formula	symmetry	system	method	remark	surface energy per unit area [J/m2]
A15 V<sub>3</sub>Pt(310) surface	Pm-3n	-	DFT-r2SCAN	-	2.8
KNi3Si6	P-3m1	(0001) surface, no spin	r2SCAN+rVV10	-	0.7
CaCu5-type ThCo<sub>5</sub>(20-21) surface	-	-	DFT-r2SCAN	-	1.9
vanadyl arsenate(010) surface	Cc	-	r2SCAN+rVV10	-	1.0
CoNi2	P-3m1	(0001) surface	DFT-r2SCAN	-	2.0
strontium platinum oxide Sr<sub>2</sub>PtO<sub>3</sub>	Pmm2	(101) face	r2SCAN+rVV10	may be polar	1.1
holmium scandium boride HoScB<sub>4</sub>	P6/mmm	(20-23) face	DFT-r2SCAN	-	2.3
Th<sub>2</sub>Cu<sub>3</sub>Ag intermetallic	P6/mmm	(11-21) face	DFT-r2SCAN	-	1.3
WCo2Zn	Fm-3m	(110) surface	DFT-r2SCAN	-	2.7
kesterite Cu<sub>2</sub>BeSnS<sub>4</sub>(213) surface	-	-	DFT-r2SCAN	may be polar	0.6
nickel tin arsenide Ni<sub>2</sub>SnAs	Pbcm	(211) face, spin polarisation off	r2SCAN+rVV10	-	1.2
titanium palladium telluride Ti<sub>5</sub>Pd<sub>25</sub>Te<sub>8</sub>	I4/m	(001) face	DFT-PBEsol	-	0.1